First-principles data

At the scalar-relativistic r2SCAN level, an isolated neutral Zn–Mo atom pair (lowest electronic state located, positive if the negative end points away from Mo) shows a dipole moment (2.2 Å apart) of 0.51 D, a dipole moment (2.4 Å apart) of 0.47 D and a dipole moment (2.6 Å apart) of 0.40 D. According to HSE06 ΔSCF on r2SCAN geometries, an O atom (neighbours Ga at 1.79 Å (which has 4 O), Ga at 1.82 Å (5 O); 3.53 Å from the defect) at an O vacancy holding one H (charge -1; as H on metal; the missing O was bonded to 2 Ga and 2 Zn; nearest metals Ga at 1.1 Å, Ga at 1.7 Å, Zn at 2.5 Å, Ga at 3.2 Å and Zn at 3.4 Å) in amorphous Ga-Zn oxide (Ga:Zn = 2:1) (remark: not checked against measurements; a learned potential made the glass; metals trap two of the electrons, and in HSE06 such forms are almost never as stable as charge +1; includes a lasting rearrangement of the glass; without the cell's charged background, about 0.2 eV higher per unit of positive charge) has a core-level O 1s binding-energy shift (relative to its element's mean in the defect-free film) of -1.03 eV.